Simulation summary

Crystal & Case & Functional & Remark & Lower limit of log10 of the uptake rate on Mo(110) over that on bare HfO2 (400 °C) & Upper limit of log10 of the uptake rate on Mo(110) over that on bare HfO2 (400 °C) \\
\hline
bare Mo(110) versus bare amorphous HfO2 & initial uptake of MoCl5 after the inhibitor aniline (100 Pa; a full layer wherever it stays), under 10 Pa of precursor & transition-state theory on optB88-vdW//r2SCAN+rVV10 (no better than guessing on published processes) & r2SCAN+rVV10 missed its lab check on sticking probabilities; first steps on ideal surfaces, not a film's selectivity; one patch of a glass that a learned potential made; the limits are for a further step that takes 1 s or no time; this approach missed its lab check on selectivity; uptake on bare HfO2 may be too high & -1.4 & 0.0 \\